Crystal  Symmetry  Functional  Remark  ΔHf [eV per atom]
CsKAs3  Fmmm, no. 69  MS-PBEl  doubtful: it includes the strain energy of another functional's geometry  -0.46